Calculated properties

Compound & System & Theory & Remark & Result \\
\hline
adsorption system of SiH$_{3}$ on hydroxylated ZrO$_{2}$($\bar{1}$11) (monoclinic phase), 4.5 bridging OH nm^-2 & undissociated, 0.75 molecules/nm² & HSE06-D3//r²SCAN+rVV10 & not checked against measurements; a bond of the surface opens & adsorption energy (negative if bound) -1.81 eV \\
Si$_{2}$H$_{6}$(ads) → SiH$_{3}$SiH$_{2}$(ads) + H(ads) on Mo(110) at a Si precoverage of 10.7 nm⁻² & simulation cell of 1.12 nm² in the surface plane & harmonic transition-state theory on RPBE//rev-vdW-DF2 & the reactant is unbound in this method, so this means little & log10 of the forward rate constant in s⁻¹ (200 °C) 9.6; log10 of the forward rate constant in s⁻¹ (300 °C) 10.0; log10 of the forward rate constant in s⁻¹ (400 °C) 10.3 \\